{"compound": "Zn2Mo3O8", "space_group": "P6_3mc, no. 186", "system": "(10-10) slab, terminated by half a layer of O over O", "method": "r2SCAN+U", "perpendicular relaxation of the outermost oxygen atoms away from the slab's central plane [Å]": 0.19}
{"compound": "Y2IrSi2", "space_group": "C2/m, no. 12", "system": "(010) slab, terminated by Y2IrSi2 over Y2IrSi2", "method": "r2SCAN meta-GGA", "perpendicular relaxation of the outermost yttrium atoms away from the slab's central plane [Å]": -0.01, "perpendicular relaxation of the outermost iridium atoms away from the slab's central plane [Å]": -0.23, "perpendicular relaxation of the outermost silicon atoms away from the slab's central plane [Å]": 0.05}
{"compound": "BaSn", "space_group": "Cmcm", "system": "(001) surface, ending in half a plane of BaSn over BaSn", "method": "r2SCAN meta-GGA", "perpendicular relaxation of the outermost barium atoms away from the slab's central plane [Å]": -0.05, "perpendicular relaxation of the outermost tin atoms away from the slab's central plane [Å]": -0.20}
{"compound": "EuCo2As2", "space_group": "I4/mmm, no. 139", "system": "(103) slab, terminated by Co over As", "method": "r2SCAN meta-GGA", "perpendicular relaxation of the outermost cobalt atoms away from the slab's central plane [Å]": -0.40}
{"compound": "Ag2ZrTe3", "space_group": "C2/m", "system": "(40-1) surface, ending in Te over half a plane of Ag and Te", "method": "r2SCAN+rVV10", "perpendicular relaxation of the outermost tellurium atoms away from the slab's central plane [Å]": 0.07}
{"compound": "YCuZn", "space_group": "C2/m, no. 12", "system": "(010) slab, terminated by YCuZn over YCuZn", "method": "r2SCAN meta-GGA", "perpendicular relaxation of the outermost yttrium atoms away from the slab's central plane [Å]": -0.11, "perpendicular relaxation of the outermost zinc atoms away from the slab's central plane [Å]": -0.02, "perpendicular relaxation of the outermost copper atoms away from the slab's central plane [Å]": -0.10}
{"compound": "ordered HgTe0.25S0.75", "space_group": "Pmn2_1, no. 31", "system": "(010) slab, terminated by Hg2S2 over Hg", "method": "r2SCAN+rVV10", "perpendicular relaxation of the outermost sulfur atoms away from the slab's central plane [Å]": 0.14, "perpendicular relaxation of the outermost mercury atoms away from the slab's central plane [Å]": -0.64}
{"compound": "CaBi3O6", "space_group": "R-3, no. 148", "system": "(10-10) slab, terminated by Bi over BiO, O, half a layer of O, half a layer of O and O", "method": "r2SCAN meta-GGA", "perpendicular relaxation of the outermost bismuth atoms away from the slab's central plane [Å]": -0.41}
{"compound": "CdBeO2", "space_group": "I-42d, no. 122", "system": "(102) slab, terminated by O over Cd2Be2O2", "method": "r2SCAN meta-GGA", "perpendicular relaxation of the outermost oxygen atoms away from the slab's central plane [Å]": -0.09}
{"compound": "FeCr2S4", "space_group": "C2/m, no. 12", "system": "(20-1) slab, terminated by S over Cr", "method": "r2SCAN meta-GGA", "perpendicular relaxation of the outermost sulfur atoms away from the slab's central plane [Å]": 0.01}
{"compound": "B19 MoPt", "system": "(100) slab, terminated by MoPt over MoPt", "method": "r2SCAN meta-GGA", "perpendicular relaxation of the outermost molybdenum atoms away from the slab's central plane [Å]": -0.08, "perpendicular relaxation of the outermost platinum atoms away from the slab's central plane [Å]": -0.02}
{"compound": "SrSi2", "space_group": "P4332", "system": "(110) surface, ending in 2 Si over SrSi2", "method": "r2SCAN meta-GGA", "perpendicular relaxation of the outermost silicon atoms away from the slab's central plane [Å]": -0.14}
{"compound": "Ru2B3", "space_group": "P6_3/mmc, no. 194", "system": "(0001) slab, terminated by half a layer of B over Ru, B and B", "method": "r2SCAN meta-GGA", "perpendicular relaxation of the outermost boron atoms away from the slab's central plane [Å]": -0.27}
{"compound": "ScTaN2", "space_group": "P6_3/mmc, no. 194", "system": "(0001) slab, terminated by half a layer of Sc over N", "method": "r2SCAN meta-GGA", "perpendicular relaxation of the outermost scandium atoms away from the slab's central plane [Å]": -0.29}
{"compound": "4H-ZnS", "system": "(10-10) slab, terminated by ZnS over Zn2S2", "method": "r2SCAN meta-GGA", "perpendicular relaxation of the outermost zinc atoms away from the slab's central plane [Å]": -0.53, "perpendicular relaxation of the outermost sulfur atoms away from the slab's central plane [Å]": 0.17}
{"compound": "L12 Pt3Ag", "system": "(111) slab, terminated by Pt3Ag over Pt3Ag", "method": "r2SCAN meta-GGA", "perpendicular relaxation of the outermost platinum atoms away from the slab's central plane [Å]": -0.06, "perpendicular relaxation of the outermost silver atoms away from the slab's central plane [Å]": 0.22}
{"compound": "BaMg4Zn", "space_group": "Pmma, no. 51", "system": "(100) slab, terminated by half a layer of Mg over Mg and BaMgZn", "method": "r2SCAN meta-GGA", "perpendicular relaxation of the outermost magnesium atoms away from the slab's central plane [Å]": -0.25}
{"compound": "Hf2N", "space_group": "Pnnm, no. 58", "system": "(100) slab, terminated by Hf over N", "method": "r2SCAN meta-GGA", "perpendicular relaxation of the outermost hafnium atoms away from the slab's central plane [Å]": -0.22}
{"compound": "B2 GdCu", "system": "(110) slab, terminated by GdCu over GdCu", "method": "r2SCAN meta-GGA", "perpendicular relaxation of the outermost gadolinium atoms away from the slab's central plane [Å]": 0.08, "perpendicular relaxation of the outermost copper atoms away from the slab's central plane [Å]": -0.31}
{"compound": "Mn3CrS6", "space_group": "R-3", "system": "(11-26) surface, ending in 2 S over S", "method": "r2SCAN meta-GGA", "perpendicular relaxation of the outermost sulfur atoms away from the slab's central plane [Å]": -0.06}
{"compound": "CoGa5", "space_group": "I4/mcm, no. 140", "system": "(001) slab, terminated by half a layer of Ga over 2 Ga", "method": "r2SCAN meta-GGA", "perpendicular relaxation of the outermost gallium atoms away from the slab's central plane [Å]": -0.21}
{"compound": "ScFeSi", "space_group": "Pnma, no. 62", "system": "(101) slab, terminated by ScSi over Sc", "method": "r2SCAN meta-GGA", "perpendicular relaxation of the outermost scandium atoms away from the slab's central plane [Å]": -0.07, "perpendicular relaxation of the outermost silicon atoms away from the slab's central plane [Å]": -0.11}
{"compound": "Ta2O5", "space_group": "Pmmn, no. 59", "system": "(010) slab, terminated by O over TaO", "method": "r2SCAN meta-GGA", "perpendicular relaxation of the outermost oxygen atoms away from the slab's central plane [Å]": -0.16}
{"compound": "ordered Sn0.75Ge0.25", "space_group": "P-4m2, no. 115", "system": "(100) slab, terminated by half a layer of SnGe over 2 Sn", "method": "r2SCAN meta-GGA", "perpendicular relaxation of the outermost tin atoms away from the slab's central plane [Å]": -0.73, "perpendicular relaxation of the outermost germanium atoms away from the slab's central plane [Å]": 0.10}